Calculated properties

| compound | symmetry | system | functional | result |
|---|---|---|---|---|
| Ba3SrHf2S8 | No. 5 | - | DFT-HSE06 | calculated direct gap Eg,dir 3.994 eV; directionally averaged hole effective mass (harmonic mean) 1.620 m_0; Hill-averaged shear modulus GH 12.39 GPa; VRH-averaged elastic modulus E 32.65 GPa; Poisson's ratio from the Hill-averaged bulk and shear moduli 0.318; vL (polycrystal) 3.275 km/s |
| InAl3N3P | No. 6 | - | DFT-HSE06 | calculated direct gap Eg,dir 0.916 eV |
| SO3 | P21/c | +2% biaxial strain in the (010) plane | HSE06+D3(BJ) | calculated direct gap Eg,dir 7.849 eV |
| Sc2InAl3N6 | No. 164 | (0001) biaxial strain, ε∥ = +1.6%, ε⊥ = 0 | SCAN0 | calculated direct gap Eg,dir 4.367 eV; E_strained − E_unstrained 9.511 meV atom⁻¹; mean in-plane normal stress in the tension-positive convention 9.817 GPa |
| GaSF | R3m | - | DFT-r2SCAN | calculated direct gap Eg,dir 3.955 eV |
| Ge7Si9 | No. 156 | - | HSE12s | calculated direct gap Eg,dir 1.183 eV |
| Pb2Ge2STe3 | No. 160 | - | DFT-HSE06 | calculated direct gap Eg,dir 1.160 eV |
| Si2CSn | No. 42 | - | mBJ | calculated direct gap Eg,dir 0.454 eV |
| α-Bi2SeO5 | Aem2 | - | M06-HF | calculated direct gap Eg,dir 10.17 eV |
| BaCdBiH | P3m1 | on the lattice of BaMgBiH | DFT (LDA) | calculated direct gap Eg,dir 0.494 eV |
| SnZnS2 | No. 160 | biaxially strained by +0.75% in the (0001) plane | DFT-HSE06 | calculated direct gap Eg,dir 1.723 eV |
| MgAsSe2Br | No. 12 | - | DFT-HSE06 | calculated direct gap Eg,dir 1.917 eV |